Computed values

Task: estimate the WC result for rhombohedral Al2 Ba1 Hf1 O6 (R32, #155).
Answer: mean electron effective mass 0.55 m_e

Q: What does HSE06 give for rhombohedral Ag7 F31 Zr6 (R-3, #148) (+1% axial strain along [11-20] at fixed cross-section)?
A: The mean electron effective mass is 0.72 m_e.

Q: What does HSE06 give for cubic O6 Sn1 Sr2 Zr1 (Fm-3m, #225)?
A: The mean electron effective mass is 0.37 m_e.

Q: What does PBEsol give for Sr3Al2O6 (I4/mmm) (-1.2% biaxial strain in the (100) plane)?
A: The mean electron effective mass is 0.57 m_e.

Task: estimate the PBEsol+U result for MnZnSc4Se8 (F-43m) (remark: doubtful: the gap is so narrow that the bands may be inverted).
Answer: mean electron effective mass 0.19 m_e

Q: What does r²SCAN give for GeSi2O6 (C222) (-0.8% biaxial strain in the (001) plane)?
A: The mean electron effective mass is 0.54 m_e.

Q: What does optB88-vdW give for orthorhombic In2 N4 Sc1 Y1 (Pmm2, #25)?
A: The mean electron effective mass is 0.25 m_e.

Task: estimate the PBEsol result for tetragonal Cu2 Mg1 Te4 Ti1 (I-4, #82) (remark: doubtful).
Answer: mean electron effective mass 0.73 m_e

Q: What does r²SCAN give for rhombohedral Ag1 Br1 Ca1 Te1 (R-3m, #166)?
A: The mean electron effective mass is 0.29 m_e.

Q: What does r²SCAN give for orthorhombic Al1 Lu3 O6 (Cmc21, #36) ((100) biaxial strain, ε = +3.6%)?
A: The mean electron effective mass is 0.37 m_e.

Task: estimate the rVV10 result for C5FeO5 (C2/c) (at 3 GPa) (remark: doubtful: two programs disagree under rVV10).
Answer: mean electron effective mass 4.45 m_e

Q: What does PBEsol give for SnGeSi3 (C2/m) (remark: doubtful: the gap is so narrow that the bands may be inverted)?
A: The mean electron effective mass is 0.24 m_e.

Q: What does PBEsol+D3 give for triclinic C16H22N2O4S (P1, #1) (at 4 GPa)?
A: The mean electron effective mass is 0.77 m_e.

Task: estimate the TASK result for rhombohedral Lu1 Ni2 O6 Ta1 (R3, #146) (remark: doubtful).
Answer: mean electron effective mass 3.90 m_e

Task: estimate the PBEsol result for triclinic Ba1 Ge1 K2 S1 Se3 (P1, #1).
Answer: mean electron effective mass 0.50 m_e

Task: estimate the GLLB-SC result for Mg4Cd4S7Se (P3m1) (on the lattice of Mg4Zn4S7Se).
Answer: mean electron effective mass 0.25 m_e